With r²SCAN+rVV10, we obtain for monoclinic La6Ge3I5 (C2/m) a luminous transmittance of a 10 nm thick film of 56 %, a width of the photon-energy range with hyperbolic dispersion of 0.34 eV and an average imaginary part of the interband relative permittivity (800–2500 nm) of 4.3.